rev-vdW-DF2 run on CoCu [No. 166] finished: calculated bandgap energy = 0.00 eV
HSE06@PBE run on KLaMg₂O₄ [No. 123], +3% biaxial strain in the (001) plane finished: calculated bandgap energy = 2.63 eV
WC run on Co₆FeMn [No. 123] finished: calculated bandgap energy = 0.00 eV
GW (G₀W₀@PBE) run on GaN [P63/mmc] finished: calculated bandgap energy = 2.34 eV; vs lab value: GaN (2H, P63mc): band gap = 3.4 eV